Calculated properties

HSE predicts that MgCu6Zn6 (P6/mmm) has a D(E) averaged from about 0.4 eV below to about 0.4 eV above E_F of 0.226 states/eV per atom.

HISS gives O substituting for N in a sheet of AlB2N3 (16.7% O) (remark: doubtful) an ionization energy of 4.6 eV.

HSE predicts that a neutral Pt monovacancy (12-fold site) in Pt5AlSi (P4/mmm) (28-site supercell, all Δμ = 0 relative to the elemental phases) (remark: doubtful: it includes the strain energy of another functional's geometry) has an E_f of 1.4 eV.

PET-OMat-S (machine-learned potential) gives Ge-site Sn (3-fold site) in ZrGe2N4 (R3m) (1/8 substitution) an energy of substitution of 0.2 eV.

GGA-PBEsol predicts that the (11-20) facet of Sc4Au3In (R-3m) (film 7.2 angstroms in thickness) has a work function φ of 3.9 eV.

HSE03 gives YbAgO2 (R-3m) a D(E) averaged from about 0.4 eV below to about 0.4 eV above E_F of 0.689 states/eV per atom.

HSE gives a neutral Al-on-As antisite defect (site 2 of 4) in Al7P3As4 (R3m) (56 atoms/cell) (remark: doubtful) a total spin moment per cell of 0.500 μ_B and a largest on-site spin moment of 0.092 μ_B.

SevenNet-0 (machine-learned potential) gives Ba6HfO8 (Fm-3m) a volume of 21 Å³/atom.

vdW-DF2 gives the (11-20) facet of CsPbTlBr6 (P312) (film 15.1 angstroms in thickness) (remark: doubtful: it includes the strain energy of another functional's geometry) an E_surf of 0.1 J/m^2.

HSE predicts that Tl substituting for Cd in a sheet of CdBr2 (1 in 12) has an ionization energy of 6.7 eV.

SevenNet-l3i5 (machine-learned potential) predicts that a neutral Au-on-Sn antisite defect (site 3 of 3) in AuCu6Sn5 (P-6m2) (36-site supercell, all Δμ = 0 relative to the elemental phases) has an E_f of 0.3 eV.

AM05 predicts that the (10-10) facet of 2H-silver aluminate (film 5.0 angstroms in thickness) has an E_vac − E_CBM of 3.9 eV.

GGA-PBEsol gives a neutral Ni monovacancy in La2Ni2Sn (P4/mbm) (30 atoms/cell) a D(E) averaged from about 0.4 eV below to about 0.4 eV above E_F of 0.740 states/eV per atom.

DD-r2SCANH gives NaCaLaF6 (P3) a computed largest E_g near the Fermi energy of 12.79 eV and a computed gap between the highest occupied and lowest unoccupied levels of 12.79 eV.

vdW-DF-C09 gives Zr2PdZn2 (P4/mbm) a D(E) averaged from about 0.2 eV below to about 0.2 eV above E_F of 0.761 states/eV per atom.

vdW-DF-C09 gives Ca3Pd2 (P4/mbm) (remark: doubtful: it includes the strain energy of another functional's geometry) a heat of formation of -0.6 eV per atom.